Simulation summary

## orthorhombic SSeSn2 (Pmc2_1, No. 26)
r2SCAN meta-GGA results
hole mass (harmonic mean over directions): 0.613 m_e

## tetragonal Br2CsRb (P4/mmm, No. 123), (1,1) superlattice
r2SCAN+SOC results
remark: doubtful
hole mass (harmonic mean over directions): 1.204 m_e

## trigonal Mg2N2Sr (P-3m1, No. 164)
DFT (PBE) results
hole mass (harmonic mean over directions): 0.471 m_e

## RbAuTe (Pmma)
DFT (PBEsol) results
remark: doubtful
hole mass (harmonic mean over directions): 0.291 m_e

## orthorhombic AlInN2 (Pmc2_1, No. 26)
DFT (PBEsol) results
hole mass (harmonic mean over directions): 0.488 m_e

## monoclinic BaBrP (Cc, No. 9)
WC results
remark: doubtful: the gap is so narrow that the bands may be inverted
hole mass (harmonic mean over directions): 1.053 m_e

## hexagonal GaO3Sc (P6_3/mmc, No. 194)
r2SCAN meta-GGA results
hole mass (harmonic mean over directions): 1.074 m_e

## monoclinic I6KPb2Tl (C2/m, No. 12), (2,2) superlattice
DFT (PBEsol) results
remark: doubtful
hole mass (harmonic mean over directions): 0.593 m_e